PBEsol predicts that a (001) slab of orthorhombic TaPt (space group Pmma, #51) (10.0 Å slab) has a density of states within about 0.2 eV of the Fermi level of 0.935 states/eV per atom.
r2SCAN predicts that a (11-20) slab of rhombohedral La2CoRhO6 (space group R-3, #148) (8.4 Å slab) has a mean distance to the nearest neighbour of 2.041 Å, a distance between the film's outermost nuclei of 7.661 Å and a shortest distance between two atoms of 1.818 Å.
PET-MAD-S 1.6 (machine-learned potential) predicts that Cs replacing Fr (next to 3 Cl and 3 H) in trigonal Fr3HCl2 (space group P-3m1, #164) (1 out of 12) has a substitution energy of -0.4 eV.
PBE0 predicts that Se replacing S (site 1 of 3) in hexagonal Y3CuSnS7 (space group P63, #173) (1 out of 14) has a computed widest gap near the Fermi level of 3.339 eV and a computed gap between filled and empty levels of 3.339 eV.
r2SCAN+SOC gives tetragonal Sr2Ir4InSb3 (space group P-4m2, #115) a density of states within about 0.4 eV of the Fermi level of 0.521 states/eV per atom.
PBEsol gives Sb substituting for Au in Nb3Au2 (space group I4/mmm) (1 in 10) a density of states within about 0.4 eV of the Fermi level of 0.605 states/eV per atom.
r2SCAN+D3(BJ) predicts that orthorhombic ordered Al0.5In1.5Cu (space group Fmm2, #42) has a density of states within about 0.4 eV of the Fermi level of 0.343 states/eV per atom.
MACE-MPA-0 (machine-learned potential) gives neutral H in an interstitial position in D019 Mg3Y (space group P63/mmc, #194) (24-site supercell, μ_Mg at the Mg-rich limit) a formation energy of -0.5 eV.
PBEsol predicts that Si replacing C in a sheet of Nb2CSe2 (1 out of 9) has a density of states within about 0.4 eV of the Fermi level of 0.225 states/eV per atom.
HISS+SOC gives a (11-20) slab of trigonal RbLiGeF6 (space group P312, #149) (7.8 Å slab) a computed band gap of 6.5 eV.
HSEsol predicts that a (001) slab of tetragonal TaTi2O6 (space group P42/mnm, #136) (13.4 Å slab) has a largest spin moment on one atom of 0.557 μB.
r2SCAN predicts that the (001) surface of ZnAs2 (space group P43212) (9.7 Å film) has an electron affinity of 3.6 eV.
PBEsol gives NaBa2RuO6 (space group Fm-3m) a magnetic moment of 0.0 μB/atom.
r2SCANh predicts that H replacing O (site 2 of 5) in orthorhombic silica (space group Cmc21, #36) (1 out of 16) has a computed widest gap near the Fermi level of 4.056 eV, a computed gap between filled and empty levels of 2.409 eV, a net spin moment of the cell of 1 μB and a largest spin moment on one atom of 0.100 μB. In the lab, undoped SiO2 (phase not stated) shows a band gap of 9.0 eV (300 K).
PBEsol gives Zn replacing Li in rhombohedral Li2TlBiCl6 (space group R-3, #148) (1 out of 6) a substitution energy of 3.2 eV.
r2SCAN predicts that a neutral Se vacancy (next to 1 Cd, 2 Hg and 1 Zn) in CdHgZn2Se4 (space group Pm) (32-atom cell, from the pure elements) has a formation energy of 1.4 eV.
r2SCAN+SOC predicts that a (11-20) slab of rhombohedral Y2PTe (space group R-3m, #166) (8.1 Å slab) has a density of states within about 0.2 eV of the Fermi level of 0.480 states/eV per atom.
MGGAC gives a (100) slab of monoclinic NiTi (space group P21/m, #11) (5.6 Å slab) a work function of 3.2 eV.
HSE06 predicts that Cs replacing K in monoclinic ordered K0.5Na0.5RuO3 (space group C2/c, #15) (1 out of 4) (remark: not the ground state; doubtful: two programs disagree under PBEsol) has a substitution energy of 0.3 eV.
rev-vdW-DF2 predicts that the (100) surface of VRh (space group Cmmm) (17.3 Å film) (remark: doubtful: it includes the strain energy of another functional's geometry) has a surface energy of 3.2 J/m2.
v2-sregTM predicts that trigonal CsVMo2O8 (space group P-3m1, #164) has a magnetic moment of 0.2 μB/atom.
LDA predicts that a (101) slab of tetragonal Fe5AlSi4 (space group P4/mmm, #123) (10.8 Å slab) (remark: doubtful: it includes the strain energy of another functional's geometry) has a surface energy of 3.5 J/m2.
MACE-MPA-0 (machine-learned potential) predicts that a (10-10) slab of trigonal SrPt2CuSi2 (space group P-3m1, #164) (14.4 Å slab) has a surface energy of 1.3 J/m2.
PBEsol+DMFT predicts that ScVFe4 (space group F-43m) has a largest lasting moment of a d shell in the paramagnet of 1.058 μB and a largest instantaneous moment of a d shell of 2.216 μB.